Relaxed structures from a DFT study of one He atom on free-standing monolayer 1H-MoS2 with O in place of one S of the upper face

They can include metastable forms, forms that only their symmetry keeps from distorting, and reference structures, such as a clean host or a free molecule. Many lattices were held, and may come from another functional. Learned potentials proposed many of the starting structures, and made any amorphous part.

A sheet (1 He, 27 Mo, 1 O and 53 S atoms), relaxed in r2SCAN+rVV10:
82
Lattice="14.2902 8.2505 0 -14.2902 8.2505 0 0 0 17" pbc="T T F"
S 0 0 5.314
S -1.597 2.743 5.459
S 1.597 2.743 5.459
S -4.768 2.753 5.492
S 4.768 2.753 5.491
S -9.523 5.498 5.484
S -6.351 5.502 5.503
S -3.177 5.497 5.499
S 0 5.504 5.485
S 3.177 5.497 5.498
S 6.351 5.502 5.503
S 9.524 5.499 5.485
S -1.589 8.25 5.503
S 1.59 8.25 5.503
S -11.117 8.263 5.458
S -7.941 8.253 5.498
S -4.763 8.251 5.507
S 4.764 8.251 5.508
S 7.941 8.253 5.499
S 11.116 8.262 5.459
S -6.349 11 5.502
S -3.172 11.001 5.498
S 0 10.996 5.491
S 3.172 11.001 5.498
S 6.35 10.999 5.503
S -1.576 13.747 5.459
S 1.576 13.747 5.458
Mo -1.524 0.88 6.969
Mo 1.523 0.88 6.969
Mo 0 3.647 7.02
Mo 3.168 3.65 7.045
Mo -3.168 3.65 7.045
Mo -11.131 6.427 7.019
Mo 11.132 6.427 7.02
Mo -9.545 9.169 7.044
Mo 9.545 9.169 7.045
Mo -1.576 11.932 7.045
Mo 1.577 11.933 7.045
Mo 0 14.742 6.969
Mo -6.35 3.667 7.06
Mo 6.351 3.667 7.059
Mo -7.947 6.42 7.055
Mo -4.761 6.413 7.063
Mo -1.586 6.409 7.055
Mo 1.586 6.409 7.055
Mo 4.762 6.413 7.063
Mo 7.948 6.42 7.055
Mo -6.355 9.168 7.063
Mo -3.173 9.171 7.063
Mo 0 9.168 7.059
Mo 3.173 9.171 7.063
Mo 6.356 9.168 7.063
Mo -4.757 11.923 7.055
Mo 4.757 11.923 7.055
O 0 0.001 8.059
S -4.75 2.743 8.611
S -1.556 2.683 8.573
S 1.556 2.683 8.573
S 4.751 2.743 8.61
S -9.554 5.516 8.601
S -6.357 5.501 8.618
S -3.167 5.48 8.614
S 0 5.469 8.602
S 3.167 5.479 8.614
S 6.358 5.501 8.618
S 9.555 5.516 8.602
S -1.585 8.245 8.618
S 1.586 8.245 8.618
S -11.188 8.256 8.572
S -7.961 8.254 8.613
S -4.763 8.251 8.621
S 4.763 8.25 8.622
S 7.961 8.253 8.614
S 11.189 8.256 8.573
S -6.347 11.006 8.618
S -3.162 11.019 8.614
S 0 11.016 8.611
S 3.162 11.019 8.614
S 6.348 11.006 8.618
S -1.545 13.812 8.573
S 1.546 13.813 8.573
He -13.025 8.305 11.686

A sheet (1 He, 27 Mo, 1 O and 53 S atoms), relaxed in r2SCAN+rVV10:
82
Lattice="14.2902 8.2505 0 -14.2902 8.2505 0 0 0 17" pbc="T T F"
S 14.287 8.248 5.633
S -1.6 2.74 5.78
S 1.593 2.739 5.779
S 4.764 2.75 5.811
S -6.354 5.499 5.822
S -3.18 5.494 5.819
S -0.004 5.501 5.804
S 3.173 5.494 5.818
S 6.348 5.499 5.822
S 9.521 5.496 5.803
S -4.767 8.247 5.827
S -1.593 8.246 5.822
S 1.586 8.247 5.822
S 4.76 8.248 5.826
S -11.12 8.259 5.779
S -7.945 8.25 5.818
S 7.938 8.251 5.817
S 11.113 8.26 5.778
S -6.353 10.996 5.822
S -3.175 10.998 5.817
S -0.003 10.993 5.81
S 3.168 10.999 5.817
S 6.346 10.997 5.821
S 9.52 11.001 5.811
S -1.58 13.744 5.778
S 1.574 13.744 5.779
S 4.763 13.746 5.804
Mo 1.52 0.877 7.289
Mo -0.003 3.645 7.341
Mo 11.128 6.424 7.339
Mo 12.763 9.127 7.289
Mo -0.003 14.739 7.288
Mo 3.156 14.675 7.34
Mo -3.171 3.647 7.365
Mo 3.165 3.647 7.365
Mo 6.347 3.664 7.378
Mo -7.951 6.417 7.375
Mo -4.765 6.41 7.383
Mo -1.589 6.405 7.375
Mo 1.582 6.405 7.375
Mo 4.758 6.41 7.382
Mo 7.945 6.417 7.374
Mo -9.549 9.167 7.365
Mo -6.359 9.165 7.382
Mo -3.176 9.168 7.382
Mo -0.004 9.165 7.378
Mo 3.169 9.168 7.382
Mo 6.352 9.165 7.382
Mo 9.542 9.167 7.364
Mo -4.76 11.921 7.374
Mo -1.58 11.93 7.364
Mo 1.573 11.929 7.364
Mo 4.753 11.92 7.374
Mo 7.936 11.914 7.378
O 14.287 8.248 8.377
S -1.558 2.68 8.894
S 1.553 2.68 8.893
S 4.747 2.74 8.93
S -6.361 5.498 8.938
S -3.171 5.477 8.934
S -0.003 5.466 8.922
S 3.164 5.477 8.933
S 6.354 5.499 8.937
S 9.551 5.513 8.921
S -4.767 8.248 8.941
S -1.589 8.242 8.937
S 1.582 8.242 8.937
S 4.76 8.248 8.94
S -11.192 8.253 8.893
S -7.965 8.25 8.933
S 7.958 8.251 8.932
S 11.185 8.253 8.893
S -6.351 11.003 8.937
S -3.165 11.016 8.933
S -0.003 11.012 8.93
S 3.158 11.015 8.933
S 6.344 11.002 8.937
S 9.536 10.991 8.93
S -1.549 13.809 8.893
S 1.543 13.81 8.893
S 4.733 13.764 8.922
He 13.88 8.097 11.367

A sheet (1 He, 27 Mo, 1 O and 53 S atoms), relaxed in r2SCAN+rVV10:
82
Lattice="14.2902 8.2505 0 -14.2902 8.2505 0 0 0 17" pbc="T T F"
He 12.312 7.136 5.257
S 0 0 8.435
S -1.597 2.742 8.58
S 1.597 2.742 8.58
S -4.767 2.753 8.613
S 4.768 2.753 8.613
S -9.523 5.499 8.605
S -6.35 5.502 8.624
S -3.177 5.497 8.62
S 0 5.504 8.605
S 3.178 5.497 8.62
S 6.351 5.502 8.624
S 9.524 5.499 8.606
S -1.589 8.25 8.624
S 1.59 8.25 8.624
S -11.117 8.263 8.58
S -7.941 8.254 8.62
S -4.763 8.251 8.629
S 4.764 8.251 8.629
S 7.941 8.254 8.62
S 11.117 8.263 8.58
S -6.35 11 8.624
S -3.172 11.001 8.62
S 0 10.996 8.612
S 3.173 11.001 8.62
S 6.35 11 8.624
S -1.576 13.747 8.58
S 1.577 13.747 8.58
Mo -1.523 0.88 10.09
Mo 1.524 0.879 10.09
Mo 0 3.647 10.141
Mo -11.131 6.427 10.141
Mo 11.132 6.427 10.141
Mo 0 14.742 10.09
Mo 3.168 3.65 10.166
Mo -6.35 3.667 10.181
Mo -3.168 3.65 10.166
Mo 6.351 3.667 10.181
Mo -7.947 6.42 10.177
Mo -4.761 6.413 10.185
Mo -1.586 6.408 10.177
Mo 1.586 6.409 10.177
Mo 4.762 6.413 10.185
Mo 7.948 6.42 10.177
Mo -9.545 9.169 10.166
Mo -6.355 9.168 10.185
Mo -3.173 9.171 10.185
Mo 0.001 9.168 10.181
Mo 3.173 9.171 10.185
Mo 6.356 9.168 10.185
Mo 9.546 9.169 10.167
Mo -4.757 11.924 10.177
Mo -1.577 11.933 10.166
Mo 1.577 11.932 10.166
Mo 4.757 11.924 10.177
O 0 -0.001 11.18
S -4.75 2.743 11.732
S -1.556 2.683 11.694
S 1.556 2.683 11.694
S 4.751 2.743 11.732
S -9.554 5.517 11.723
S -6.357 5.501 11.739
S -3.167 5.48 11.735
S 0 5.469 11.723
S 3.167 5.479 11.735
S 6.358 5.501 11.74
S 9.555 5.516 11.723
S -1.585 8.245 11.739
S 1.586 8.245 11.739
S -11.189 8.256 11.694
S -7.961 8.254 11.735
S -4.763 8.251 11.743
S 4.764 8.251 11.743
S 7.962 8.254 11.735
S 11.189 8.256 11.695
S -6.347 11.006 11.74
S -3.161 11.019 11.735
S 0.001 11.016 11.732
S 3.162 11.019 11.735
S 6.348 11.006 11.74
S -1.546 13.813 11.694
S 1.546 13.812 11.694
